Computed values

| compound | theory | remark | thermochemical threshold E_th(0 K) [eV] |
|---|---|---|---|
| dissociative electron attachment to gas-phase IrF3(NH2) forming NH2⁻ and IrF3 | B2GP-PLYP-D3(BJ)//ωB97X-D3(BJ) | not checked against measurements | 2.49 |
| electron-induced loss of a singly charged chlorine cation from gas-phase IrHCl leaving neutral IrH and 2 free electrons | CCSD(T)//ωB97X-D3(BJ) | not checked against measurements | 16.22 |
| electron-induced loss of a singly charged hydrogen cation from gas-phase SeH(CF3) leaving neutral Se(CF3) and 2 free electrons | B2GP-PLYP-D3(BJ)//ωB97X-D3(BJ) | not checked against measurements | 16.78 |
| ionizing electron–CoF(CO)2 collision producing CoF(CO) + CO⁺ + 2e in the gas phase | ωB97M-V//ωB97X-D3(BJ) | not checked against measurements | 14.97 |